{"compound": "SiH(CH3)3 + AlCl3 → SiHCl(CH3)2 + Al(CH3)Cl2 (gas-phase ligand exchange)", "method": "ωB97X-D3(BJ)", "Δ‡S at 298 K and 1 bar (singlet PES, referenced to separated reactants) [J/(mol K)]": -166.1, "ZPE correction to the singlet barrier height measured from the isolated reactants [kJ/mol]": 3.6}
{"compound": "gas-phase reaction Hf(N(CH3)2)3Cp + cyclo[CH2SiH2CH2SiH2] → Hf(CH2SiH2CH2SiH2N(CH3)2)(N(CH3)2)2Cp", "system": "second reactant: a molecular model of a carbosilane ring of two Si; surface modeled: a low-k organosilicate", "method": "ωB97X-D3(BJ)", "remark": "another of the model's groups binds in the highest saddle, which may lie too low", "Δ‡S at 298 K and 1 bar (singlet PES, referenced to separated reactants) [J/(mol K)]": -244.1, "ZPE correction to the singlet barrier height measured from the isolated reactants [kJ/mol]": 16.4}
{"compound": "gas-phase reaction Si(CH3)2(N(CH3)2)2 + HOSiH2OSiH2OH → Si(CH3)2(N(CH3)2)(OSiH2OSiH2OH) + HN(CH3)2", "system": "second reactant: a molecular model of a pair of neighbouring silanols; surface modeled: silica", "method": "ωB97X-D3(BJ)", "Δ‡S at 298 K and 1 bar (singlet PES, referenced to separated reactants) [J/(mol K)]": -230.1, "ZPE correction to the singlet barrier height measured from the isolated reactants [kJ/mol]": 17.6}
{"compound": "gas-phase reaction SiH2I2 + CH3OH → SiHI2OCH3 + H2", "method": "ωB97X-D3(BJ)", "Δ‡S at 298 K and 1 bar (singlet PES, referenced to separated reactants) [J/(mol K)]": -161.0, "ZPE correction to the singlet barrier height measured from the isolated reactants [kJ/mol]": -5.0}
{"compound": "the gas-phase insertion TiI4 + SiF2 → Ti(SiF2I)I3", "method": "ωB97X-D3(BJ)", "Δ‡S at 298 K and 1 bar (singlet PES, referenced to separated reactants) [J/(mol K)]": -144.6, "ZPE correction to the singlet barrier height measured from the isolated reactants [kJ/mol]": 1.8}
{"compound": "gas-phase reaction HF + cyclo[OSiH2OSiH2] → HOSiH2OSiH2F", "system": "second reactant: a molecular model of a siloxane ring of two Si; surface modeled: silica", "method": "ωB97X-D3(BJ)", "Δ‡S at 298 K and 1 bar (singlet PES, referenced to separated reactants) [J/(mol K)]": -129.0, "ZPE correction to the singlet barrier height measured from the isolated reactants [kJ/mol]": 0.1}
{"compound": "vapor-phase oxidative insertion of the acetylacetonate complex Rh(acac) into HCl yielding RhH(acac)Cl", "system": "acac: acetylacetonate", "method": "ωB97X-D3(BJ)", "remark": "a ground state's spin is unsure", "triplet-path activation entropy from the free reactants (298 K, 1 bar) [J/(mol K)]": -129.9, "vibrational zero-point energy of the triplet transition state relative to that of the isolated reactants [kJ/mol]": -2.3}
{"compound": "gas-phase reaction TiF4 + H2O2 → Ti(OOH)F3 + HF", "method": "ωB97X-D3(BJ)", "Δ‡S at 298 K and 1 bar (singlet PES, referenced to separated reactants) [J/(mol K)]": -160.1, "ZPE correction to the singlet barrier height measured from the isolated reactants [kJ/mol]": -1.1}
{"compound": "gas-phase reaction Hf(N(CH3)2)3Cp + Si(OH)(NH2)3 → Hf(OSi(NH2)3)(N(CH3)2)3 + CpH", "system": "second reactant: a molecular model of a silanol on nitride; surface modeled: silicon nitride", "method": "ωB97X-D3(BJ)", "remark": "another of the model's groups binds in the highest saddle, which may lie too low", "Δ‡S at 298 K and 1 bar (singlet PES, referenced to separated reactants) [J/(mol K)]": -221.6, "ZPE correction to the singlet barrier height measured from the isolated reactants [kJ/mol]": -7.6}
{"compound": "gas-phase reaction Mo(MeCp)(CO)2(NO) + Si(OH)(NH2)3 → Mo(OSi(NH2)3)(CO)2(NO) + MeCpH", "system": "second reactant: a molecular model of a silanol on nitride; surface modeled: silicon nitride; MeCpH: 1-methylcyclopentadiene", "method": "ωB97X-D3(BJ)", "remark": "another of the model's groups binds in the highest saddle, which may lie too low", "Δ‡S at 298 K and 1 bar (singlet PES, referenced to separated reactants) [J/(mol K)]": -216.7, "ZPE correction to the singlet barrier height measured from the isolated reactants [kJ/mol]": -6.2}
{"compound": "gas-phase reaction CH3C(O)OH + Si(CH3)(OSiH3)3 → CH4 + Si(OSiH3)3(OC(O)(CH3))", "system": "second reactant: a molecular model of a methyl; surface modeled: a low-k organosilicate", "method": "ωB97X-D3(BJ)", "Δ‡S at 298 K and 1 bar (singlet PES, referenced to separated reactants) [J/(mol K)]": -210.1, "ZPE correction to the singlet barrier height measured from the isolated reactants [kJ/mol]": -2.9}
{"compound": "the gas-phase abstraction Ni(dmap)2 + H → Ni(CH3N(CH3)CHCH(CH3)O)(dmap) + H2", "system": "dmap: 1-dimethylamino-2-propoxide", "method": "ωB97X-D3(BJ)", "remark": "spin-contaminated", "activation entropy at 298 K and 1 bar relative to the separated reactants on the doublet surface [J/(mol K)]": -87.8, "ΔZPE‡ (doublet, relative to separated reactants) [kJ/mol]": -6.5}
{"compound": "the gas-phase protolysis Si(CH3)3(N(CH3)2) + HCl → SiCl(CH3)3 + HN(CH3)2", "method": "ωB97X-D3(BJ)", "Δ‡S at 298 K and 1 bar (singlet PES, referenced to separated reactants) [J/(mol K)]": -167.0, "ZPE correction to the singlet barrier height measured from the isolated reactants [kJ/mol]": 24.2}
{"compound": "gas-phase reaction Mo(cyclo[CH2CHCHCHCHCHCH])(CO)2 + Si(OH)(NH2)3 → MoH(cyclo[CH2CHCHCHCHCHCH])(OSi(NH2)3)(CO)2", "system": "second reactant: a molecular model of a silanol on nitride; surface modeled: silicon nitride", "method": "ωB97X-D3(BJ)", "Δ‡S at 298 K and 1 bar (singlet PES, referenced to separated reactants) [J/(mol K)]": -199.8, "ZPE correction to the singlet barrier height measured from the isolated reactants [kJ/mol]": -7.3}
{"compound": "the gas-phase reaction HfCl4 + SiF(OH)(OSiH3)2 → Hf(OSiF(OSiH3)2)Cl3 + HCl", "system": "second reactant: a molecular model of a silanol beside a fluoride; surface modeled: silica", "method": "ωB97X-D3(BJ)", "remark": "another of the model's groups binds in the highest saddle, which may lie too low", "Δ‡S at 298 K and 1 bar (singlet PES, referenced to separated reactants) [J/(mol K)]": -215.3, "ZPE correction to the singlet barrier height measured from the isolated reactants [kJ/mol]": -5.2}
{"compound": "gas-phase protolysis Cu(acac)2 + HCl → Cu(acac)Cl + Hacac", "system": "Hacac: acetylacetone (enol), acac: acetylacetonate", "method": "ωB97X-D3(BJ)", "activation entropy at 298 K and 1 bar relative to the separated reactants on the doublet surface [J/(mol K)]": -133.4, "ΔZPE‡ (doublet, relative to separated reactants) [kJ/mol]": 11.1}
{"compound": "the gas-phase oxidative addition Co(CH2CHCH2)(CO)2 + H2O → CoH(CH2CHCH2)(OH)(CO)2", "method": "ωB97X-D3(BJ)", "Δ‡S at 298 K and 1 bar (singlet PES, referenced to separated reactants) [J/(mol K)]": -149.2, "ZPE correction to the singlet barrier height measured from the isolated reactants [kJ/mol]": -0.8}
{"compound": "gas-phase activation of H2O by Rh(Me-amd)(CO) to give the oxidative addition product RhH(Me-amd)(OH)(CO)", "system": "Me-amd: N,N'-dimethylacetamidinate", "method": "ωB97X-D3(BJ)", "Δ‡S at 298 K and 1 bar (singlet PES, referenced to separated reactants) [J/(mol K)]": -156.5, "ZPE correction to the singlet barrier height measured from the isolated reactants [kJ/mol]": -1.4}
{"compound": "the gas-phase silylation Co(tmeda)Cl2 + Si2H6 → Co(tmeda)(SiH3)Cl + SiH3Cl", "system": "tmeda: tetramethylethylenediamine", "method": "ωB97X-D3(BJ)", "activation entropy at 298 K and 1 bar (from separated reactants, quartet path) [J/(mol K)]": -190.1, "zero-point contribution to the activation enthalpy (from separated reactants, quartet path) [kJ/mol]": 7.8}
{"compound": "gas-phase CH4 activation by Mo(CO)5 through oxidative addition to yield MoH(CH3)(CO)5", "method": "ωB97X-D3(BJ)", "Δ‡S at 298 K and 1 bar (singlet PES, referenced to separated reactants) [J/(mol K)]": -120.4, "ZPE correction to the singlet barrier height measured from the isolated reactants [kJ/mol]": -5.6}
{"compound": "homogeneous gas-phase silylation step SiH2Cl2 + Si2Cl6 → SiH2ClSiCl3 + SiCl4", "method": "ωB97X-D3(BJ)", "Δ‡S at 298 K and 1 bar (singlet PES, referenced to separated reactants) [J/(mol K)]": -182.8, "ZPE correction to the singlet barrier height measured from the isolated reactants [kJ/mol]": 2.3}
{"compound": "TiBr4 + SiH2I2 → TiBr3I + SiH2BrI (gas-phase ligand exchange)", "method": "ωB97X-D3(BJ)", "Δ‡S at 298 K and 1 bar (singlet PES, referenced to separated reactants) [J/(mol K)]": -172.8, "ZPE correction to the singlet barrier height measured from the isolated reactants [kJ/mol]": 2.3}
{"compound": "gas-phase reaction Al(CH3CH(CH3)O)(CH3)2 + cyclo[OSiH2OSiH2OSiH2] → Al(OSiH2OSiH2OSiH2CH3)(CH3CH(CH3)O)(CH3)", "system": "second reactant: a molecular model of a siloxane ring of three Si; surface modeled: silica", "method": "ωB97X-D3(BJ)", "Δ‡S at 298 K and 1 bar (singlet PES, referenced to separated reactants) [J/(mol K)]": -211.9, "ZPE correction to the singlet barrier height measured from the isolated reactants [kJ/mol]": 8.2}
{"compound": "gas-phase reaction Al(CH3CH(CH3)O)(CH3)2 + Si(OCH3)(OSiH3)3 → Al(OSi(OSiH3)3)(CH3)2 + CH3CH(CH3)OCH3", "system": "second reactant: a molecular model of a methoxy group; surface modeled: silica", "method": "ωB97X-D3(BJ)", "Δ‡S at 298 K and 1 bar (singlet PES, referenced to separated reactants) [J/(mol K)]": -253.0, "ZPE correction to the singlet barrier height measured from the isolated reactants [kJ/mol]": 2.4}
{"compound": "gas-phase reaction RuO4 + SiH3OH → RuO3(OSiH3)(OH)", "system": "second reactant: a molecular model of a lone silanol, in its smallest model; surface modeled: silica", "method": "ωB97X-D3(BJ)", "Δ‡S at 298 K and 1 bar (singlet PES, referenced to separated reactants) [J/(mol K)]": -150.6, "ZPE correction to the singlet barrier height measured from the isolated reactants [kJ/mol]": -3.5}
{"compound": "the gas-phase silylation Mo((CH3)3CN)2(N(CH3)2)2 + Si2H6 → Mo((CH3)3CN)2(N(CH3)2)(SiH3) + SiH3N(CH3)2", "method": "ωB97X-D3(BJ)", "Δ‡S at 298 K and 1 bar (singlet PES, referenced to separated reactants) [J/(mol K)]": -234.8, "ZPE correction to the singlet barrier height measured from the isolated reactants [kJ/mol]": 15.9}
{"compound": "gas-phase reaction Si(CH3)2(N(CH3)2)2 + Si(OH)(OSiH3)3 → Si(OH)(CH3)2(N(CH3)2) + Si(OSiH3)3(N(CH3)2)", "system": "second reactant: a molecular model of a lone silanol; surface modeled: silica", "method": "ωB97X-D3(BJ)", "Δ‡S at 298 K and 1 bar (singlet PES, referenced to separated reactants) [J/(mol K)]": -284.9, "ZPE correction to the singlet barrier height measured from the isolated reactants [kJ/mol]": 16.5}
{"compound": "homogeneous gas-phase silylation step BBr3 + SiH4 → BBr2SiH3 + HBr", "method": "ωB97X-D3(BJ)", "Δ‡S at 298 K and 1 bar (singlet PES, referenced to separated reactants) [J/(mol K)]": -129.8, "ZPE correction to the singlet barrier height measured from the isolated reactants [kJ/mol]": -0.9}
{"compound": "gas-phase abstraction Pt(MeCp)(CH3)3 + NH2 → Pt(cyclo[C(CH2)CHCHCHCH])(CH3)3 + NH3", "method": "ωB97X-D3(BJ)", "activation entropy at 298 K and 1 bar relative to the separated reactants on the doublet surface [J/(mol K)]": -140.1, "ΔZPE‡ (doublet, relative to separated reactants) [kJ/mol]": -2.7}
{"compound": "MoOF4 + SiH(CH3)3 → MoH(O)F3 + SiF(CH3)3 (gas-phase ligand exchange)", "method": "ωB97X-D3(BJ)", "Δ‡S at 298 K and 1 bar (singlet PES, referenced to separated reactants) [J/(mol K)]": -172.2, "ZPE correction to the singlet barrier height measured from the isolated reactants [kJ/mol]": 4.6}
{"compound": "gas-phase Si2H6 activation by Ni(CO)3 through oxidative addition to yield Ni(SiH3)2(CO)3", "method": "ωB97X-D3(BJ)", "Δ‡S at 298 K and 1 bar (singlet PES, referenced to separated reactants) [J/(mol K)]": -149.6, "ZPE correction to the singlet barrier height measured from the isolated reactants [kJ/mol]": 4.7}
{"compound": "SiHCl3 + TiCl4 → SiCl4 + TiHCl3 (gas-phase ligand exchange)", "method": "ωB97X-D3(BJ)", "Δ‡S at 298 K and 1 bar (singlet PES, referenced to separated reactants) [J/(mol K)]": -164.8, "ZPE correction to the singlet barrier height measured from the isolated reactants [kJ/mol]": 2.9}